Calculated properties

When an Al interstitial in Cu2Al3 (P-3m1) is calculated with RPBE (remark: the same calculation in r2SCAN missed its lab check on diffusion in compounds), the migration barrier in the basal plane is 0.43 eV, the sum of defect formation energy and basal-plane migration barrier, stoichiometric crystal at 300 °C is 1.59 eV, the migration barrier along c is 0.50 eV and the activation energy for diffusion along c (formation + migration), stoichiometric crystal at 300 °C is 1.66 eV.
When the Ni adatom on Ni/Si-terminated fluorite NiSi2(110) (ideal cut) is calculated with GGA-PBEsol (remark: the same calculation in r2SCAN missed its lab check on pure metals' adatoms; this ideal face wouldn't be stable in equilibrium), the migration barrier along [-110] is 1.43 eV.
We ran r2SCAN meta-GGA on vacancy-mediated migration of Zn in HfN (Fm-3m) (substitutional on the N site, paired with V_N) (remark: not checked against measurements; activation energies built on it missed their lab check) and found that its migration barrier in all three dimensions is 3.46 eV and its maximum saddle-point energy of the dopant-moving jumps, with the lowest dopant–vacancy pair as zero is 3.46 eV.
When vacancy-mediated migration of Cu in TaC (Fm-3m) (substitutional on the C site, paired with V_C) is calculated with r2SCAN meta-GGA (remark: not checked against measurements; activation energies built on it missed their lab check), the migration barrier in all three dimensions is 2.81 eV and the maximum saddle-point energy of the dopant-moving jumps, with the lowest dopant–vacancy pair as zero is 2.66 eV.